DFT results

Ni on Si's site in 3C-SiC [F-43m] (3C polytype, charge 0, spin 1, about Cs symmetry, nucleus: C with 3 Si at 1.86 to 1.89 Å and 1 Ni at 1.95 Å, 1.95 Å from the atom with the most spin) was studied in HSE, where its ¹³C hyperfine A-tensor eigenvalue closest to zero equals 10.1 MHz, its principal ¹³C hyperfine coupling constant of intermediate magnitude equals 14.9 MHz, its ¹³C hyperfine tensor eigenvalue with the largest absolute value equals 35.7 MHz and its core-polarization contribution to the ¹³C isotropic hyperfine coupling constant equals -8.10 MHz.
Within HSE, Cr on C's site in C [Fd-3m] (charge -1, spin 1/2, about D2d symmetry, nucleus: C with 4 C at 1.52 to 1.54 Å, 5.05 Å from the atom with the most spin, mean of 4 alike) is found to have a ¹³C hyperfine A-tensor eigenvalue closest to zero of 1.03 MHz, a principal ¹³C hyperfine coupling constant of intermediate magnitude of 1.12 MHz, a ¹³C hyperfine tensor eigenvalue with the largest absolute value of 1.48 MHz and a core-polarization contribution to the ¹³C isotropic hyperfine coupling constant of 0.01 MHz.